Calculations on LaCu₁₆Hg₇AlSi₇Te₃₂ [P-42m] with HSEsol yield a theoretical band gap of 0.65 eV.

With G0W0 with spin-orbit coupling, we obtain for bismuth metasilicate [Cmc2₁] a theoretical band gap of 4.16 eV.

Calculations on LiAg₃Mg₄Zn₄Al₄O₁₆ [P1] with HSE06 yield a theoretical band gap of 2.68 eV.

Calculations on SrBe₂BO₄F [P31c] with r2SCAN yield a theoretical band gap of 7.45 eV.

With HSE06, we obtain for CuSn₂As₃ [Cc] a theoretical band gap of 0.00 eV.

Calculations on MgAl₂Se₂S₂ [R-3m] with HSE06+D3 yield a theoretical band gap of 3.27 eV.

Calculations on Ag₈Cd₃InCmSn₃Te₁₂S₄ [Pm] with r2SCAN+rVV10 yield a theoretical band gap of 0.29 eV.

With r2SCAN+rVV10, we obtain for CsNaPdTe₂ [Imm2] a theoretical band gap of 0.73 eV.

Calculations on Ba₈Pd₈O₂₃ [P-1] with HSE06 yield a theoretical band gap of 2.14 eV.

With HSE06, we obtain for Mg₉Sb₂PN₃ [P4/mmm] a theoretical band gap of 1.69 eV.

Calculations on KTa₄Si₈N₁₆ [P-6m2] with r2SCAN (remark: without spin-orbit coupling) yield a theoretical band gap of 0.09 eV.

With HSE06, we obtain for Li3La3Sb4 [I-43d] a theoretical band gap of 0.62 eV.